DFT-PBE predicts that W2CdMgO8 (P2, monoclinic) has an electron effective mass of 2.56 electron masses. DFT-PBE predicts that Sr4SSe3 (R-3m, rhombohedral) (-1% uniaxial strain parallel to [11-20]) (remark: doubtful) has an electron effective mass of 0.40 electron masses. PBEsol+D3(BJ) gives a freestanding sheet of Ga4TeSeS2 (ε_biax = +1% in plane) an electron effective mass of 0.19 electron masses. DFT (r2SCAN) gives AlGaSc2O6 (R3, rhombohedral) (remark: doubtful) an electron effective mass of 0.74 electron masses. mBJ predicts that Al3YLa2O9 (Cmmm, orthorhombic) (+3% equibiaxial strain in (001)) (remark: doubtful) has an electron effective mass of 2.78 electron masses. PBEsol+U gives TiSnPb2O6 (Imm2, orthorhombic) (remark: doubtful) an electron effective mass of 0.47 electron masses. DFT-PBE gives Ta2Sr2O7 (Fd-3m, cubic) (lattice parameters set to Ca2Ta2O7 values) an electron effective mass of 0.71 electron masses. DFT (LDA) gives Ge8SSe3Te4 (Pm, monoclinic) (+0.8% uniaxial strain parallel to [010]) an electron effective mass of 0.24 electron masses. DFT (r2SCAN) predicts that Al2YLaO6 (R32, rhombohedral) (ε = +3.6% along [11-20], all other strain components zero) (remark: doubtful: two programs disagree under PBEsol) has an electron effective mass of 1.13 electron masses. DFT-PBE gives HfSiC2 (P63mc, hexagonal) an electron effective mass of 0.34 electron masses. DFT-PBEsol predicts that In2AlGa3N6 (P31m, trigonal) (-1.5% uniaxial strain parallel to [1-100]) has an electron effective mass of 0.14 electron masses. DFT (r2SCAN) gives ZnMg3Se4 (P3m1, trigonal) an electron effective mass of 0.19 electron masses. DFT (r2SCAN) predicts that TiZrO4 (Cmmm, orthorhombic) (+1% equibiaxial strain in (001)) (remark: doubtful) has an electron effective mass of 0.93 electron masses. DFT (LDA) gives SrPbTi2O6 (Pmm2) (+1.5% shear strain between [001] and [100]) (remark: doubtful) an electron effective mass of 0.68 electron masses. In experiments on Si (phase not stated), the electron mass is 0.19 m_e (light electrons (smaller of two masses)). DFT-PBE predicts that hexagonal diamond Si (P63/mmc, hexagonal) has an electron effective mass of 0.28 electron masses. DFT-PBEsol gives Ge3Si3N8 (R3, rhombohedral) (-1.6% equibiaxial strain in (10-10)) an electron effective mass of 0.40 electron masses. DFT-PBE predicts that GdVO4 (I41/amd) (-2% biaxial strain in the (110) plane) has an electron effective mass of 1.09 electron masses. DFT (LDA) predicts that PbZnSSe (P3m1) (remark: doubtful: the gap is so narrow that the bands may be inverted) has an electron effective mass of 0.11 electron masses. DFT (r2SCAN) gives Al2LuScO6 (P21/c, monoclinic) an electron effective mass of 0.55 electron masses. DFT-PBE predicts that AlIn2ScN4 (P4mm, tetragonal) has an electron effective mass of 0.13 electron masses. DFT-PBEsol predicts that Sr2TiSnO6 (P4/mmm) (remark: doubtful) has an electron effective mass of 0.64 electron masses. DFT (LDA) gives LaRbF4 (R-3m, rhombohedral) (remark: doubtful) an electron effective mass of 9.29 electron masses. SCAN gives GeSi3O8 (Pmmm) (-1.5% uniaxial strain along [001], other dimensions held) an electron effective mass of 0.44 electron masses. PBE+D3(BJ) gives WMoS4 (R3m) (+3% uniaxial strain along [1-100], other dimensions held) an electron effective mass of 0.64 electron masses.